Compound  System  Functional  Remark  Segregation energy from the same sort of site in bulk Al3Sc (negative if bound) (most stable site) [eV]
Ru substituting for Sc at the Σ5 (310)[001] symmetric tilt grain boundary in L12 Al3Sc  0.95 solute atoms per nm²  RPBE  not checked against measurements  -0.95